First-principles data

At the DFT (r2SCAN) level, MgGa6Al5Nb3O24 [Cm] shows a static dielectric constant κ of 28.
At the r2SCANh level, RbHf6(CN2)2F21 [C2/m, no. 12] shows a static dielectric constant κ of 7.
According to r2SCAN0, Rb2HfO3 [Cmc21] has a static dielectric constant κ of 6.
At the r2SCANh level, Cs2CdZnAu2Te4 [C222, no. 21] shows a static dielectric constant κ of 11.
When BaNb2O6 (hexagonal) is measured, the static permittivity is 42 (ceramic, at microwave frequencies). At the DFT (r2SCAN) level, BaNb2O6 [R3m] shows a static dielectric constant κ of 36.
According to r2SCAN+U, with HSE06's ε∞, MnV5O12 [C2, no. 5] has a static dielectric constant κ of 140.
According to DFT (r2SCAN), Cs2AuPO4 [C2/m, no. 12] has a static dielectric constant κ of 7.
According to DFT (r2SCAN), Ag2Cr3Hf4Si3O24 [P1, no. 1] has a static dielectric constant κ of 10.
According to DFT (r2SCAN), BeGa2O4 [R-3, no. 148] has a static dielectric constant κ of 7.
At the hybrid DFT (HSE06) level, Cu2Ti3Nb2O12 [C2, no. 5] shows a static dielectric constant κ of 21.
When Na2Mo2O7 (Cmce) is measured, the static permittivity is 13.4 (ceramic, microwave, cold sintered, 93.7% dense). At the hybrid DFT (HSE06) level, Na2Mo2O7 [C2/m, no. 12] shows a static dielectric constant κ of 6.
According to HSEsol, In2AlSb3 [I-4m2, no. 119] has a static dielectric constant κ of 14.
At the hybrid DFT (HSE06) level, Li2Pb2O3 [I213] shows a static dielectric constant κ of 15.
According to r2SCAN+U, with HSE06's ε∞, TiTa2O6 [P42/mnm, no. 136] has a static dielectric constant κ of 34.
In the lab, MgWO4 (P2/c) shows a static permittivity of 18 (298 K, component eps11, 5-500 kHz). According to r2SCAN+U, MgWO4 [C2/m, no. 12] has a static dielectric constant κ of 7.
According to r2SCAN+rVV10, Mg3Cd4SnTe8 [R3m, no. 160] has a static dielectric constant κ of 12.
At the r2SCANh level, Ba2TiTa2WO12 [P3, no. 143] shows a static dielectric constant κ of 16.
At the r2SCANh level, GeWO4 [P213, no. 198] shows a static dielectric constant κ of 12.
According to r2SCAN+U, with HSE06's ε∞, CaBiFeTiO6 [R3, no. 146] has a static dielectric constant κ of 55.
According to PBE0, NaScTi2O6 [Pmc21, no. 26] has a static dielectric constant κ of 54.
According to hybrid DFT (HSE06), MoB2O6 [C2] has a static dielectric constant κ of 4.
According to r2SCANh, Na5Cu3Ti4O12 [C2/m, no. 12] has a static dielectric constant κ of 19.
According to HSEsol, Mg3Te2Se [Cc] has a static dielectric constant κ of 7.
According to r2SCAN+U, with HSE06's ε∞, LuVO3 perovskite has a static dielectric constant κ of 17.